Calculated properties

Crystal; Symmetry; Theory; Lowest optical phonon at the zone centre (negative if imaginary) [cm⁻¹]
In3SiCN3; Pm, #6; PBEsol; 89.41
AlB2P2As; I-4m2, #119; SevenNet-l3i5 (machine-learned potential); 152.4